First-principles data

crystal, space group, system, method, remark, result
ZrO₂ in the tetragonal P42/nmc phase with 12.5% yttrium and 12.5% niobium substitution on the cation sublattice, -, "stress-free, one quasi-random Zr24Y4Nb4O64 cell", DFT-PBEsol, the same calculation in r2SCAN+rVV10 missed its lab check, "εr^S (static, mean) 38.3; lowest principal static κ at fixed strain 24.8; intermediate principal clamped static permittivity ε^S 43.1; largest principal static dielectric constant at fixed strain 46.9"
Ru₂Al₃, #139, "migration of the fluorine interstitial, in the fastest direction, within the (001) plane", r2SCAN+rVV10 + harmonic transition-state theory on rescaled r2SCAN geometries and vibrations, "not checked against measurements; the barrier differs much at the rougher settings that chose the path; most of the impurity would be trapped at vacancies, so a measured diffusivity would be lower", "common logarithm of the diffusion constant in m² s⁻¹ at 100 °C -15.5; common logarithm of the diffusion constant in m² s⁻¹ at 400 °C -11.9; common logarithm of the diffusion constant in m² s⁻¹ at 800 °C -10.2; activation energy for diffusion from the Arrhenius slope at 400 °C 0.60 eV; log10 D0 (D0 in m²/s, T = 400 °C) -7.4"
LaPtSi₂, #63, "r2SCAN structure, axes c < a < b", r2SCAN+SOC, -, G/A (ballistic) across (001) 0.459 ×10¹⁵ S/m²; G/A (ballistic) across (100) 0.457 ×10¹⁵ S/m²; G/A (ballistic) across (010) 0.271 ×10¹⁵ S/m²; G/A (ballistic) across (110) 0.451 ×10¹⁵ S/m²; G/A (ballistic) across (101) 0.453 ×10¹⁵ S/m²; G/A (ballistic) across (011) 0.455 ×10¹⁵ S/m²
interstitially dissolved O in the subsurface region of CoAl(110) terminated by Al and Co, -, "1.5 O atoms/nm², most stable site 2.15 to 4.3 Å deep", rev-vdW-DF2, this method missed its lab check on pure metals, E_abs(O) relative to gas-phase H₂O minus H₂ (negative = energetically favorable) 1.91 eV; energy difference ΔE with respect to O at the surface adsorption site 2.74 eV
Cl at the Σ17 (410)[001] symmetric tilt grain boundary in fcc Cu, -, "substituting for Cu, 1.26 solute atoms per nm²", LAK + Landauer transport, the same calculation in r2SCAN missed its lab check on pure metals' clean boundaries; may not be converged, ΔγGB (specific resistance change from the clean GB) 0.181 fΩ m²; RA product 0.314 fΩ m²; electron reflection coefficient R (mean) 26.2 %; area-normalized Landauer conductance 0.8352 ×10¹⁵ S/m²
V_O–2F complex near the interface of a-SiO₂ on a-InGaZnO₄, -, 6.4 Å into the amorphous InGaZnO4 from interface 1, hybrid DFT (HSE06), one site in one model; a nearby site is lower; a lower state of another sort isn't counted; a lower structure may be missing; not checked against measurements, "Eb relative to 2 free F atoms (positive if bound), EF at the VBM of a-InGaZnO₄ 4.00 eV; passivation energy gain relative to 2 free F atoms (positive = bound), for a midgap Fermi level in a-InGaZnO₄ 6.62 eV; E_bind(2 F) referenced to free atoms, positive for binding, at EF = EC of a-InGaZnO₄ 9.25 eV"
C₂H₂* → 2 CH* on Rh(111), -, -, harmonic transition-state theory on rev-vdW-DF2, this method missed its lab check on barriers, "decadic logarithm of the forward rate coefficient in s⁻¹ at 200 °C 6.0; decadic logarithm of the forward rate coefficient in s⁻¹ at 300 °C 7.1; decadic logarithm of the forward rate coefficient in s⁻¹ at 400 °C 8.0; log10 of the reverse rate constant in s⁻¹ at 300 °C, per site at unit coverages 2.8; log10 of the reactive sticking coefficient at 300 °C 0.0"
low-density non-crystalline InGaZnO₄ (mass density 5.24 g/cm³), -, "Ga atom (neighbours O at 1.80, 1.85, 1.86 and 1.87 Å; nearest metal Zn at 2.98 Å; 2.5 Å from the defect) at interstitial H (charge +1; as a hydroxyl; nearest metals Ga at 2.4 Å, Ga at 2.5 Å, Zn at 2.9 Å, Zn at 3.1 Å and Ga at 3.2 Å)", LAK on r2SCAN geometries, "such values missed their lab check; a learned potential made the glass; the sign means little, as η is near 1", ⁷¹Ga quadrupolar coupling constant C_Q -11.7 MHz; asymmetry parameter η of the electric field gradient tensor 0.96